Computed values

[DFT-LDA] Ge₂BiSbTe₅ in P1, P1-ordered, unlike-pair fraction 44% (remark: doubtful: it includes the strain energy of another functional's geometry): formation energy = -0.05 eV/atom
[revPBE] PdPt2Te3 in Cmc21 (remark: doubtful: it includes the strain energy of another functional's geometry): formation energy = -0.25 eV/atom